Simulation summary

RbLi2YCl6 (space group R-3), at 2 GPa by DFT (r2SCAN) -> wavenumber of the lowest-lying optical phonon at the Brillouin zone centre (negative if imaginary) 54.00 cm-1, average high-frequency dielectric constant 2.548, directionally averaged long-wavelength refractive index 1.596, linear birefringence (e-ray index minus o-ray index) -0.081
LaCa4Mg (space group P4/mmm) by DFT (PBEsol) -> wavenumber of the lowest-lying optical phonon at the Brillouin zone centre (negative if imaginary) 46.54 cm-1, phonon-limited basal-plane resistivity at 300 K 57.58 μΩ-cm, e-ph resistivity at 300 K (I ∥ c) 166.6 μΩ-cm, electron-phonon mass enhancement parameter λ 0.641, electronic MFP λe (T = 300 K) 3.130 nm
V2MoIr (space group Fm-3m) by DFT (r2SCAN) -> wavenumber of the lowest-lying optical phonon at the Brillouin zone centre (negative if imaginary) 137.6 cm-1, electron-phonon mass enhancement parameter λ 0.923, electronic MFP λe (T = 300 K) 1.988 nm
BaSr3Hf4O12 (space group P4/mmm), on the lattice of BaSr3Ti4O12 by DFT (PBEsol) -> wavenumber of the lowest-lying optical phonon at the Brillouin zone centre (negative if imaginary) -117.5 cm-1, average high-frequency dielectric constant 4.634, directionally averaged long-wavelength refractive index 2.153, linear birefringence (e-ray index minus o-ray index) -0.001
WMoS3Se (space group P3m1), +2.4% uniaxial strain along [0001] by GFN1-xTB (tight binding) (remark: doubtful: it relaxed to a cell whose proportions differ from the given one's by over 8%) -> wavenumber of the lowest-lying optical phonon at the Brillouin zone centre (negative if imaginary) 18.68 cm-1
ordered Cs0.5Rb0.5K2TeH (space group I4/mmm), -3% uniaxial strain along [110] by DFT (PBEsol) -> wavenumber of the lowest-lying optical phonon at the Brillouin zone centre (negative if imaginary) -25.18 cm-1, average high-frequency dielectric constant 4.101, directionally averaged long-wavelength refractive index 2.025
LaAgO2 (space group P63/mmc) by DFT (r2SCAN) -> wavenumber of the lowest-lying optical phonon at the Brillouin zone centre (negative if imaginary) 24.35 cm-1
AgZnScSe3 (space group Cm) by MACE-MPA-0 (machine-learned potential) -> wavenumber of the lowest-lying optical phonon at the Brillouin zone centre (negative if imaginary) 34.40 cm-1
B1 TaC, +1.5% uniaxial strain along [111] by DFT (r2SCAN) -> wavenumber of the lowest-lying optical phonon at the Brillouin zone centre (negative if imaginary) 527.0 cm-1
HfPt7 (space group Fm-3m) by GFN1-xTB (tight binding) -> wavenumber of the lowest-lying optical phonon at the Brillouin zone centre (negative if imaginary) 58.06 cm-1
KYS2 (space group R-3m), +2% biaxial strain in the (11-20) plane by DFT (PBEsol) -> wavenumber of the lowest-lying optical phonon at the Brillouin zone centre (negative if imaginary) 92.82 cm-1, average high-frequency dielectric constant 4.927, directionally averaged long-wavelength refractive index 2.220
ordered Cd0.5Hg0.5Se (space group R3m) by Stillinger-Weber (force field) -> wavenumber of the lowest-lying optical phonon at the Brillouin zone centre (negative if imaginary) 36.54 cm-1